Calculated properties

compound, space group, case, functional, density of states within about 0.2 eV of the Fermi level [states/eV per atom]
tetragonal Y5CuGa4, P4/mmm, "(110)-oriented surface, 7.4 Å film", DFT-r2SCAN, 0.876